Simulation summary

1. unsupported 8-cation-layer Hf0.5Zr0.5O2 (-101) slab cleaved from the monoclinic P21/c phase, alternating Hf and Zr planes, 5 H2O adsorbed per 35 Å² cell on each surface: r2SCAN+rVV10 (remark: not checked against measurements; some molecules are loosely bound and turn easily; sensitive to the arrangement of H) unsigned vacuum potential jump ΔV_vac between opposite faces 0.00 eV, ionisation energy change ΔIE from the bare film (bulk band-edge reference, two-face average) -0.42 eV
2. vacuum-separated HfO2 (110) slab containing 8 cation planes and constructed from the non-centrosymmetric orthorhombic structure (space group Pca2_1), polarization along c, H2O adsorbed on both sides, 2 per side per 36 Å² surface cell: r2SCAN on r2SCAN+rVV10 geometries (remark: not checked against measurements; sensitive to the arrangement of H) unsigned vacuum potential jump ΔV_vac between opposite faces 0.01 eV
3. unsupported 6-cation-layer ZrO2 (100) slab cleaved from the monoclinic P21/c phase, H2O adsorbed on both faces, 2 per 28 Å² on each: PBEsol on r2SCAN+rVV10 geometries (remark: not checked against measurements; sensitive to the arrangement of H) unsigned vacuum potential jump ΔV_vac between opposite faces 0.00 eV
4. unsupported 6-cation-layer slab model of the brookite TiO2 (001) surface, 5 adsorbed H2O per face per 50 Å² surface unit cell, indices based on a 9.2 × 5.4 × 5.1 Å unit cell: r2SCAN on r2SCAN+rVV10 geometries (remark: not checked against measurements; some molecules are loosely bound and turn easily; sensitive to the arrangement of H) unsigned vacuum potential jump ΔV_vac between opposite faces 0.74 eV